Simulation summary

transition-state theory on optB88-vdW//r2SCAN+rVV10 (no better than guessing on published processes) run on bare Mo(110) versus amorphous HfO2 with 6.7 OH per nm², initial uptake of MoCl5 after the inhibitor pyridine (100 Pa; a full layer wherever it stays), precursor at 10 Pa (remark: r2SCAN+rVV10 missed its lab check on sticking probabilities; first steps on ideal surfaces, not a film's selectivity; one patch of a glass that a learned potential made; this approach missed its lab check on selectivity; uptake on HfO2 may be too high; uptake on Mo(110) may be too high) finished: log10 uptake rate on Mo(110) minus log10 uptake rate on HfO2 at 250 °C = 0.0